Calculated properties

formula, space group, system, theory, remark, result
ordered In0.25Al0.75P, P-43m, "F substitutional on P (FP), chemically ordered alloy", HSE06 hybrid DFT, a further charge may be stable, highest stable charge 2 e; lowest stable charge 0.00 e
cubic scandium oxide, Ia-3, "Ca substitutional on Sc (CaSc), Wyckoff 8a site, 6-fold coordinated by O, mean neighbour distance 2.12 Å", HSE06 hybrid DFT, a charge may not be stable; not checked against measurements, highest stable charge 2 e
Zn4SeS3, P-43m, "interstitial Mg, an ordered alloy", DD-RSH-CAM, a lower state may be missing; a further charge may be stable; this method missed its lab check, highest stable charge 2 e
ordered Sc0.125Al0.875N, Cm, "Cl in an interstitial position (Cl_i), chemically ordered alloy", r²SCAN with HSE06 band edges, a lower state may be missing; the guest may have taken a host atom's site; a further charge may be stable, highest stable charge 3 e
MgZnO2, Pmc21, "Hf on Mg's site, an ordered alloy", r²SCAN with HSE06 band edges, a further charge may be stable, highest stable charge 2 e; lowest stable charge 1 e
ordered In0.5Al0.5P, P-4m2, Hf substitutional on Al (HfAl), DD-RSH-CAM, a lower state may be missing; a further charge may be stable; this method missed its lab check, highest stable charge 1 e
ordered Mg0.25Zn0.75Se, P-43m, "Cu substitutional on Zn (CuZn), chemically ordered alloy", r²SCAN with HSE06 band edges, this method missed its lab check, highest stable charge 1 e; lowest stable charge -1 e
ordered Mg0.75Cd0.25Te, P-43m, "Pt substitutional on Cd (PtCd), chemically ordered alloy", r²SCAN+rVV10 with HSE06 band edges, -, highest stable charge 1 e; lowest stable charge -2 e
ordered Ga0.75Al0.25P, P-43m, "Ti substitutional on Ga (TiGa), chemically ordered alloy", r²SCAN with HSE06 band edges, a further charge may be stable; this method missed its lab check, highest stable charge 1 e; lowest stable charge -1 e
PbZrO3, Pbam, "Hf on Pb's site, on the 4g site with 4 O neighbours at a mean 2.50 Å", r²SCAN with HSE06 band edges, a further charge may be stable, highest stable charge 2 e; lowest stable charge -1 e
BiSbTe3, P2/m, "Mn substitutional on Sb (MnSb), chemically ordered alloy", HSE06 hybrid DFT, a further charge may be stable; this method missed its lab check, highest stable charge 0.00 e; lowest stable charge -1 e
stibnite Sb2S3, Pnma, "Ca on Sb's site, on the 4c site with 6 S neighbours at a mean 2.84 Å", DD-RSH-CAM, a lower state may be missing; this method missed its lab check, highest stable charge 1 e; lowest stable charge -1 e
ordered Mg0.5Zn0.5Se, P-4m2, "Sn substitutional on Mg (SnMg), chemically ordered alloy", r²SCAN+rVV10 with HSE06 band edges, a further charge may be stable, highest stable charge 2 e; lowest stable charge 0.00 e
luzonite-type Ga0.75Al0.25As, -, "Ge substitutional on Ga (GeGa), chemically ordered alloy", DD-RSH-CAM, this method missed its lab check, highest stable charge 1 e
ferroelectric lithium niobate, R3c, vanadium substitutional on Nb, r²SCAN with HSE06 band edges, the carriers may be the host's own; a charge may not be stable; a further charge may be stable; this method missed its lab check, highest stable charge 4 e
tungsten trioxide, P21/c, Cd substitutional on W (CdW), HSE06 hybrid DFT, the carriers may be the host's own; a charge may not be stable, highest stable charge 4 e